Computed values

Task: estimate the r²SCAN+rVV10 result for LaNi₂(100) (Fd-3m) on Gd₃NbO₇(010) (Cmcm).
Answer: shortest distance across 2.26 Å and interface dipole -0.71 eV

Task: estimate the r²SCAN+rVV10 result for Pnnm CuSe2(001) on P-3m1 CaZn2P2(10-11).
Answer: shortest distance across 2.55 Å and interface dipole 0.97 eV